Computed values

Al2CuNiRu2 [P4mm], neutral Ni_Cu, supercell of 24 atoms by rVV10 -> average DOS within approximately ±0.4 eV of the Fermi level 0.935 states/eV per atom
Cd15Se16Y [Im-3m] by HSE06 -> average DOS within approximately ±0.4 eV of the Fermi level 0.061 states/eV per atom